Calculated properties

With PBEsol, we obtain for Fe at an interstitial site in wurtzite aluminum nitride in P6_3mc (charge +3, 1 unpaired electron) a Fe–N distance to the 3 nearest N neighbors of 2.00 Å, a force constant k of the Fe–N stretch (3 nearest N atoms) of 6.2 eV/Å², a Fe–N distance (4th to 6th nearest N atoms) of 2.16 Å, a k_stretch(Fe–N) for the 4th–6th nearest N of 1.1 eV/Å², a Fe–Al distance to the 3 nearest Al neighbors of 2.22 Å and a force constant k of the Fe–Al stretch (3 nearest Al atoms) of 10.9 eV/Å².